We ran r²SCAN on diffusion of interstitial C in B2 Hf1 (space group P6/mmm) (top of the in-plane migration barrier, (001) plane, 2-fold B-coordinated C, host B off-lattice) and found that its vibrational quantum of C for the lower of two modes orthogonal to the reaction coordinate (rigid host) is 53 meV and its energy ħω of the higher of the two C modes transverse to the diffusion path (frozen lattice) is 143 meV.